a pair of neutral Sr and Ta atoms in vacuum (lowest-lying state found, rV(r)/(Z_1Z_2) in atomic units) was studied in scalar-relativistic r2SCAN (remark: not checked against measurements; lacks spin-orbit coupling, which matters here), where its screening function of the repulsive pair potential at 1.1 Å equals 0.00397, its screening function of the repulsive pair potential at 1.2 Å equals 0.00282, its screening function of the repulsive pair potential at 1.3 Å equals 0.00200, its screening function of the repulsive pair potential at 1.4 Å equals 0.00142, its screening function of the repulsive pair potential at 1.5 Å equals 0.00101 and its screening function of the repulsive pair potential at 1.6 Å equals 0.000700.

Within scalar-relativistic r2SCAN, a pair of neutral Na and P atoms in vacuum (lowest-lying state found, rV(r)/(Z_1Z_2) in atomic units) (remark: not checked against measurements) is found to have a screening function of the repulsive pair potential at 0.35 Å of 0.161, a screening function of the repulsive pair potential at 0.4 Å of 0.134, a screening function of the repulsive pair potential at 0.45 Å of 0.115, a screening function of the repulsive pair potential at 0.5 Å of 0.100, a screening function of the repulsive pair potential at 0.6 Å of 0.0704 and a screening function of the repulsive pair potential at 0.7 Å of 0.0475.

Within scalar-relativistic r2SCAN, a pair of neutral Na and Rb atoms in vacuum (lowest-lying state found, rV(r)/(Z_1Z_2) in atomic units) (remark: not checked against measurements) is found to have a screening function of the repulsive pair potential at 1.8 Å of 0.00160, a screening function of the repulsive pair potential at 2 Å of 0.000935, a screening function of the repulsive pair potential at 2.2 Å of 0.000555, a screening function of the repulsive pair potential at 2.4 Å of 0.000312, a screening function of the repulsive pair potential at 2.6 Å of 0.000138 and a screening function of the repulsive pair potential at 2.8 Å of 3.36e-06.

Within scalar-relativistic r2SCAN, a pair of neutral Rb and W atoms in vacuum (lowest-lying state found, rV(r)/(Z_1Z_2) in atomic units) (remark: not checked against measurements; lacks spin-orbit coupling, which matters here) is found to have a screening function of the repulsive pair potential at 1.1 Å of 0.00408, a screening function of the repulsive pair potential at 1.2 Å of 0.00292, a screening function of the repulsive pair potential at 1.3 Å of 0.00210, a screening function of the repulsive pair potential at 1.4 Å of 0.00151, a screening function of the repulsive pair potential at 1.5 Å of 0.00109 and a screening function of the repulsive pair potential at 1.6 Å of 0.000789.

Within scalar-relativistic r2SCAN, a pair of neutral K and Co atoms in vacuum (lowest-lying state found, rV(r)/(Z_1Z_2) in atomic units) (remark: not checked against measurements; r2SCAN's free Co atom has a configuration that isn't the lowest in CCSD(T)) is found to have a screening function of the repulsive pair potential at 1.4 Å of 0.00177, a screening function of the repulsive pair potential at 1.5 Å of 0.00120, a screening function of the repulsive pair potential at 1.6 Å of 0.000758, a screening function of the repulsive pair potential at 1.8 Å of 0.000271, a screening function of the repulsive pair potential at 2 Å of 1.47e-05 and a screening function of the repulsive pair potential at 2.2 Å of -0.000179.

an isolated pair of neutral Ba and Ir atoms (lowest electronic state found, the interaction energy over the bare nuclei's repulsion) was studied in scalar-relativistic r2SCAN (remark: not checked against measurements), where its screening function of the repulsive pair potential at 0.9 Å equals 0.00769, its screening function of the repulsive pair potential at 1 Å equals 0.00531 and its screening function of the repulsive pair potential at 1.1 Å equals 0.00363.

a pair of neutral Mo and Ba atoms in vacuum (lowest-lying state found, rV(r)/(Z_1Z_2) in atomic units) was studied in scalar-relativistic r2SCAN (remark: not checked against measurements), where its screening function of the repulsive pair potential at 2.4 Å equals -1.2e-05 and its screening function of the repulsive pair potential at 2.6 Å equals -3.7e-05.

an isolated pair of neutral Y and La atoms (lowest electronic state found, the interaction energy over the bare nuclei's repulsion) was studied in scalar-relativistic r2SCAN (remark: not checked against measurements; r2SCAN's free La atom has a configuration that isn't the lowest in CCSD(T)), where its screening function of the repulsive pair potential at 1.1 Å equals 0.00615, its screening function of the repulsive pair potential at 1.2 Å equals 0.00453, its screening function of the repulsive pair potential at 1.3 Å equals 0.00333, its screening function of the repulsive pair potential at 1.4 Å equals 0.00241, its screening function of the repulsive pair potential at 1.5 Å equals 0.00172 and its screening function of the repulsive pair potential at 1.6 Å equals 0.00121.